formula; method; remark; 0 K thermochemical threshold energy [eV]
gas-phase ion-pair formation e⁻ + Ti(MeCp)I3 → Ti(MeCp)I2⁺ + I⁻ + e⁻; B2GP-PLYP-D3(BJ)//ωB97X-D3(BJ); not checked against measurements; 6.84